According to rev-vdW-DF2 on r²SCAN+rVV10 geometries, one O atom on free-standing graphene with a V6 pore whose 6 edge carbons are each capped by one F (remark: r2SCAN+rVV10 missed the one such barrier measured; partly strain, at r2SCAN+rVV10's lattice constant) has an energy of the penetration transition state with respect to the isolated atom of -2.08 eV, a saddle-point energy for passage through the sheet, referenced to ½ O2 of 0.99 eV and a transmission transition-state energy referenced to the adsorbed atom on the undefected layer of 0.10 eV.
According to harmonic transition-state theory on RPBE//rev-vdW-DF2, the reaction MoCp(CO)2(NO)* → Mo(cyclo[CCHCHCHCH])(CO)2(NO)* + H* on Mo(110) precovered with 11.4 O per nm² (supercell area of 1.75 nm²) (remark: the layer rearranges into a higher form than its reference, and a lower one may exist; the layer has a lower arrangement that the search missed; may be too fast, as any rise to the separated fragments isn't counted) has a log10 k_fwd (s⁻¹) at 200 °C of 0.9, a log10 k_fwd (s⁻¹) at 300 °C of 3.1 and a log10 k_fwd (s⁻¹) at 400 °C of 4.6.
According to DFT-r2SCAN, an O atom (bonded to 3 Ga at 1.86 to 1.90 Å) (the 2nd highest in coupling of 3 such) in amorphous Ga-Zn oxide (Ga:Zn = 5:1) (defect-free, quenched sample 7) (remark: such values missed their lab check; a learned potential made the glass) has a C_Q(¹⁷O) of 5.63 MHz and an EFG tensor asymmetry of 0.45.
According to DFT-HSE06, the (Be_Ga + V_Ga) complex in wurtzite GaN (P63mc) (total magnetic moment 2 μB for q = 0 and 3 μB for q = -1) (remark: the same atoms are lower as another defect; may be a broken-symmetry spin state; the spin is unsure) has a mass-weighted lattice relaxation ΔQ between the 0 and -1 charge states of 1.85 amu^½ Å and a maximum atomic displacement between charge states 0 and -1 of 0.19 Å.
At the HSE06 on r²SCAN geometries level, an In atom (bonded to 6 O; 3.17 Å from the defect) at interstitial H (charge +1; as a hydroxyl; nearest metals In at 2.4 Å, In at 2.6 Å, Zn at 2.8 Å, In at 2.8 Å and In at 2.8 Å) in amorphous In-Zn-O with In:Zn = 5:1 (remark: such values missed their lab check, which had only other elements; a learned potential made the glass) shows a C_Q (e²qQ/h) of ¹¹⁵In of 294 MHz.
According to DFT-PBEsol, (0001) cleavage with O occupying interstitial sites on the fracture plane in Co (P63/mmc) (Γ_O = 4.78 nm⁻² (1 per 4 primitive 2D cells), cell charge q = 0, cleavage between atomic planes spaced by 1.98 Å, pre-cleavage state with O in the host) has a q_Bader(O) of -1.10 e, a d_min(O-Co) of 1.875 Å, a magnetic moment on the O atom of 0.12 Bohr magnetons and a length increase ΔL perpendicular to the sheet of 0.24 Å.
According to DFT-r2SCAN, an H atom (neighbours Ga at 1.61 Å (which has 3 O), In at 2.02 Å (4 O); nearest O at 2.40 and 2.51 Å) at an O vacancy with one H 4.1 Å away (charge 0; as H on metal; the missing O was bonded to 1 In, 1 Ga and 1 Zn; the metals nearest to the vacant site are In at 2.2 Å, Zn at 2.3 Å, In at 2.5 Å, Zn at 2.5 Å and Zn at 3.2 Å) in amorphous InGaZnO4 generated with a cooling rate of 3 K/ps (remark: a learned potential made the glass; the structure isn't a minimum in HSE06; it may ionize in a larger cell; this form is never the stable one in HSE06) has a spin-up minus spin-down s-electron count in the atomic PAW sphere of 0.004 electrons.
At the optB88-vdW//rev-vdW-DF2 level, the surface reaction Rh(CH2CHCH2)(CO)2_ads → Rh(CH2CHCH2)(CO)_ads + CO_ads on Rh(111) with a H precoverage of 9.9 × 10¹⁴ atoms/cm² (supercell area of 1.01 nm²) (remark: the same calculation in rev-vdW-DF2 missed its lab check on clean surfaces' barriers) shows a barrier height from the adsorbed reactant to the transition state of 0.21 eV, a saddle-point energy with respect to the gaseous reactant of -2.82 eV and a difference in gas-referenced transition-state energy between the covered and clean surfaces (covered − clean) of 0.17 eV.
According to binary-encounter-Bethe (BEB) theory on G0W0 levels//ωB97X-D3(BJ), gaseous RuOBr (name: bromooxoruthenium) (remark: not checked against measurements; a ground state's spin is unsure) has a 10 eV total electron ionisation (EI) cross-section of 0.0927 Å², a 12 eV total electron ionisation (EI) cross-section of 0.763 Å², a 15 eV total electron ionisation (EI) cross-section of 2.42 Å², a 20 eV total electron ionisation (EI) cross-section of 5.06 Å², a 30 eV total electron ionisation (EI) cross-section of 8.34 Å² and a 50 eV total electron ionisation (EI) cross-section of 10.9 Å².
At the BEEF-vdW on rescaled rev-vdW-DF2 geometries level, N absorbed interstitially just beneath the TiSi(210) surface with Si/Ti termination (axes b < c < a, 1.0 N atoms/nm², most stable site up to 2.15 Å deep) (remark: the same calculation in rev-vdW-DF2 missed its lab check on pure metals) shows a solution energy of nitrogen with respect to gaseous NH3 less 3/2 H2 (exothermic negative) of 0.48 eV and an energy referenced to nitrogen adsorbed on the surface of 0.71 eV.
At the DFT-r2SCAN level, PtAl2 (Fm-3m) (fluorite phase, compressive loading parallel to [100], uniaxial stress condition) shows an elastic strain energy per atom under a compressive strain of 0.8% of 0.3 meV/atom, an elastic strain energy per atom under a compressive strain of 2% of 2.2 meV/atom, an elastic strain energy per atom under a compressive strain of 4% of 9.4 meV/atom, an elastic strain energy per atom under a compressive strain of 6% of 22.8 meV/atom, an elastic strain energy per atom under a compressive strain of 8% of 43.9 meV/atom and an elastic strain energy per atom under a compressive strain of 10% of 73.9 meV/atom.
At the DD-RSH-CAM level, the point defect Fe_Li in LiNbO3-type LiTaO3 (remark: this method missed its lab check on levels) shows an emission linewidth at 300 K for hole capture by the +1 charge state of 0.73 eV.
At the B3LYP-D4/C-PCM with no outer waters level, [Pb(CH2N5)(OH)(H2O)3] dissolved in water (roughly square pyramidal, singlet, ligand bound by 1 ring N; ligand, in any protonation state: 5-aminotetrazolate) shows a d(Pb–N_ring) of 2.541 Å, a Pb–OH bond length of 2.236 Å, a shortest Pb–O(water) distance of 2.648 Å and a maximum Pb–O distance to coordinated water of 2.835 Å.
At the DFT-r2SCAN level, the (Te_Si + O_i) complex in diamond cubic Si (Fd-3m) (total magnetic moment 1 μB for q = +1 and 0 μB for q = 0) (remark: depends on the cell's size; such energies were too low in their lab check) shows a vertical emission energy for radiative electron capture at charge state +1 of 0.07 eV, a vertical optical ionization energy, electron to the conduction band, initial charge state 0 of 0.09 eV, a photon energy of vertical emission on hole capture at charge 0, if radiative of 0.68 eV and a vertical photoionisation energy for hole release from charge state +1 of 0.70 eV.
At the DFT-r2SCAN level, P substituting for W at the coincidence interface of tetragonal WSi2(110) with Ta-terminated WC-type TaN(0001) (one solute atom per 0.71 nm², matched at 4:9 surface cells, rotated by 0.2°, TaN strained by 3.1% and 2.3%) (remark: not checked against measurements; an idealized interface, with no sites tried inside the TaN; the host has moments that may be an artifact; the conductor would break within itself first) shows a ΔEFS of a substitutional solute, bulk WSi2 site to WSi2 fracture surface (negative if bound) of -4.65 eV.
At the PBEsol ΔSCF on r²SCAN+rVV10 geometries level, a surface Hf atom (bonded to 5 O and H, and to C of the adsorbate; 0.8 Å below the adsorbate-free surface's top heavy atom) beside intact adsorbed GaEt3 on bare monoclinic HfO2(001) (coverage 0.95 per nm²) (remark: its lab check passed, but had no case like this; the surface is metastable, as it has a lower form; less sure for a transition metal in a compound) shows a Hf 4f7/2 CLS relative to the substrate component of 0.02 eV.